First-principles data

r2SCAN gives cubic AlCu2Ti (Fm-3m) ((001) plane strained biaxially by +1.6%) (remark: without LO-TO splitting) a highest optical phonon frequency at Γ of 309 1/cm.

HSE06 gives tetragonal ZnPd2Sc (P4/mmm) (remark: without LO-TO splitting) a highest optical phonon frequency at Γ of 226 1/cm.

HSEsol gives tetragonal Ni5SiAs (P4/mmm) (remark: without LO-TO splitting) a highest optical phonon frequency at Γ of 339 1/cm.

PET-OMat-S+D3(BJ) (machine-learned potential) predicts that orthorhombic ScYN2 (Pmmn) (+1.5% (001) biaxial strain, out-of-plane dimension fixed) (remark: without LO-TO splitting) has a highest optical phonon frequency at Γ of 564 1/cm.

r2SCAN predicts that cubic InCo (Pm-3m) (lattice fixed to that of RhIn) (remark: without LO-TO splitting) has a highest optical phonon frequency at Γ of 162 1/cm.

r2SCAN gives monoclinic FeMn2 (C2/c) (remark: without LO-TO splitting) a highest optical phonon frequency at Γ of 320 1/cm.

PBEsol gives CaF2-type Ga2Pt (uniaxially strained by +1% along [001]) (remark: without LO-TO splitting) a highest optical phonon frequency at Γ of 172 1/cm.

PBEsol gives orthorhombic Al3CoRu2 (Cmmm) (remark: without LO-TO splitting) a highest optical phonon frequency at Γ of 386 1/cm.